Compound	Symmetry	Case	Theory	Remark	log₁₀ c_v for 50% I trapping at 100 °C (c_v in vacancies per host atom)	log₁₀ c_v for 50% I trapping at 400 °C (c_v in vacancies per host atom)	log₁₀ c_v for 50% I trapping at 800 °C (c_v in vacancies per host atom)
CoSi	P213	iodine trapped by the silicon vacancy	RPBE on rescaled r2SCAN geometries	not checked against measurements; the small cell strains the interstitial, raising its energy	-101.2	-56.0	-35.0